Simulation summary

## aluminum nitride, O–vacancy complex (O_N–V_Al), charge 0, spin 1, about Cs symmetry, nucleus: Al with 4 N at 1.88 to 1.89 Å, 1.88 Å from the atom with the most spin, mean of 2 alike
DD-PBE0 on HSE06 geometries results
remark: the isotropic part lacks core polarization
isotropic ²⁷Al hyperfine coupling a: -11.8 MHz
axial ²⁷Al hyperfine coupling b (A∥ = a + 2b): 0.81 MHz

## alpha-Al2O3 in R-3c, Cr on Al's site, charge 0, spin 3/2, about C3 symmetry, nucleus: Al with 6 O at 1.85 to 1.99 Å, 2.64 Å from the atom with the most spin
PBEsol on HSE06 geometries results
remark: the isotropic part lacks core polarization
isotropic ²⁷Al hyperfine coupling a: 1.23 MHz
axial ²⁷Al hyperfine coupling b (A∥ = a + 2b): 0.95 MHz